Calculated properties

Compound; Case; Theory; Remark; Result
clean wurtzite ZnO(10-10); ordered monolayer of the phosphonic acid C12H11O3P (R-PO(OH)2 → RPO3H* + H*, R = biphenyl-4-yl, H* on a surface anion), 3.98 molecules per nm², 2 per cell; BEEF-vdW on rev-vdW-DF2 geometries; "this kind of calculation missed its lab check; such changes were mostly too negative; protons moved, so the layer isn't quite the equation's product"; Φ_coated − Φ_uncoated (step in E_vac at zero band bending) -0.41 eV
bare GaN(10-10) surface; ordered monolayer of the carboxylic acid C12H22O2 (R-COOH → RCOO* + H*, R = undec-10-enyl, H* on a surface anion), 3.04 molecules per nm², 1 per cell; rev-vdW-DF2; "this kind of calculation missed its lab check; such changes were mostly too negative"; Φ_coated − Φ_uncoated (step in E_vac at zero band bending) -1.12 eV
clean Pt(111); ordered monolayer of the carboxylic acid C5H10O2 (R-COOH → RCOO* + ½ H2, R = butyl), 3.75 molecules per nm², 1 per cell; BEEF-vdW on rev-vdW-DF2 geometries; "this kind of calculation missed its lab check; such changes were mostly too negative"; work function shift relative to the uncoated surface -1.44 eV
clean rutile SnO2(110); ordered monolayer of the thiol C11H24OS (R-SH → RS* + H*, R = 11-hydroxyundecyl, H* on a surface anion), 2.33 molecules per nm², 1 per cell; r²SCAN+rVV10 on rev-vdW-DF2 geometries; "this kind of calculation missed its lab check; sensitive to the slab's thickness; such changes were mostly too negative"; Φ_coated − Φ_uncoated (step in E_vac at zero band bending) -0.28 eV
clean Rh(111); ordered monolayer of the sulfonic acid C4H10O3S (R-SO3H → RSO3* + ½ H2, R = butyl), 4.02 molecules per nm², 1 per cell; BEEF-vdW on rev-vdW-DF2 geometries; "this kind of calculation missed its lab check; such changes were mostly too negative"; work function shift relative to the uncoated surface -2.47 eV
clean Au(111); ordered monolayer of the carboxylic acid C7HF5O2 (R-COOH → RCOO* + ½ H2, R = pentafluorophenyl), 2.75 molecules per nm², 1 per cell; r²SCAN+rVV10 on rev-vdW-DF2 geometries; "this kind of calculation missed its lab check; such changes were mostly too negative; without the herringbone reconstruction"; work function shift relative to the uncoated surface 0.65 eV
bare monoclinic HfO2(-111); ordered monolayer of the carboxylic acid C12H25NO2 (R-COOH → RCOO* + H*, R = 11-aminoundecyl, H* on a surface anion), 4.58 molecules per nm², 2 per cell; optB88-vdW on rev-vdW-DF2 geometries; "this kind of calculation missed its lab check; such changes were mostly too negative"; Φ_coated − Φ_uncoated (step in E_vac at zero band bending) -2.21 eV